Simulation summary

DFT (PBE) gives Hf3Zr2TiN6 (Cm, #8) (+1% strain along the [100] axis, no transverse cell relaxation) a nearest-neighbor distance averaged over all atoms of 2.232 Å, a shortest Ti–neighbor distance in the first coordination shell of 2.201 Å and a longest center-to-vertex distance in the Ti coordination polyhedron of 2.324 Å.
DFT (PBE) predicts that K3Cd2Cl7 (I4/mmm, #139) ((100) plane strained biaxially by -2.25%, remaining dimensions unchanged) has a nearest-neighbor distance averaged over all atoms of 2.734 Å, a shortest Cd–neighbor distance in the first coordination shell of 2.534 Å and a longest center-to-vertex distance in the Cd coordination polyhedron of 2.646 Å.
DFT (PBEsol) gives Ta4Mo2RuCo (R-3m, #166) ((0001) plane strained biaxially by +2%, remaining dimensions unchanged) a nearest-neighbor distance averaged over all atoms of 2.701 Å, a shortest Co–neighbor distance in the first coordination shell of 2.698 Å and a longest center-to-vertex distance in the Co coordination polyhedron of 2.768 Å.
DFT (PBE) predicts that BaTaO3 (Pm-3m, #221) ((111) plane strained biaxially by +3%, remaining dimensions unchanged) has a nearest-neighbor distance averaged over all atoms of 2.270 Å, a shortest Ba–neighbor distance in the first coordination shell of 2.943 Å and a longest center-to-vertex distance in the Ba coordination polyhedron of 3.001 Å.
DFT (PBEsol) gives Mn3NiN (P-4m2, #115) ((001) plane strained biaxially by +2.4%, remaining dimensions unchanged) a nearest-neighbor distance averaged over all atoms of 2.033 Å, a shortest Mn–neighbor distance in the first coordination shell of 1.860 Å and a longest center-to-vertex distance in the Mn coordination polyhedron of 1.923 Å.
DFT (PBE) gives antiperovskite ZnCo3C (fixed MgCo3C cell) a nearest-neighbor distance averaged over all atoms of 2.042 Å and a mean Zn-site bond distance (CN = 12) of 2.667 Å.
rev-vdW-DF2 gives graphite (C) (P63/mmc) (+2% biaxial strain in the (0001) plane, other dimensions held) a nearest-neighbor distance averaged over all atoms of 1.454 Å, a shortest C–neighbor distance in the first coordination shell of 1.454 Å and a longest center-to-vertex distance in the C coordination polyhedron of 1.454 Å.
r2SCAN meta-GGA predicts that PtNi2Al3 (Fmm2) (+2.4% uniaxial strain along [100], other dimensions held) has a nearest-neighbor distance averaged over all atoms of 2.442 Å, a shortest Al–neighbor distance in the first coordination shell of 2.434 Å and a longest center-to-vertex distance in the Al coordination polyhedron of 2.478 Å.
DFT (PBE) gives a 2D sheet of BiVBr6 (uniaxial ε = +1% along the shortest lattice translation) a nearest-neighbor distance averaged over all atoms of 2.602 Å, a thickness between the outermost atoms of 3.031 Å, a shortest Bi–neighbor distance in the first coordination shell of 2.880 Å, a longest center-to-vertex distance in the Bi coordination polyhedron of 2.890 Å and an in-plane strain perpendicular to the loading direction of -0.488 %.
r2SCAN meta-GGA predicts that Nb2CuAl (Pmmm, #47) ((001) plane strained biaxially by +1%, remaining dimensions unchanged) has a nearest-neighbor distance averaged over all atoms of 2.749 Å, a shortest Al–neighbor distance in the first coordination shell of 2.769 Å and a longest center-to-vertex distance in the Al coordination polyhedron of 2.859 Å.
PBE+D3(BJ) predicts that InGaS2 (P6_3mc, #186) (fixed InGaSe2 cell) has a nearest-neighbor distance averaged over all atoms of 2.492 Å and a mean S-site bond distance (CN = 3) of 2.492 Å.
r2SCAN meta-GGA predicts that CaC6 (Pm-3m, #221) (fixed CaB6 cell) has a nearest-neighbor distance averaged over all atoms of 1.535 Å and a mean C-site bond distance (CN = 5) of 1.869 Å.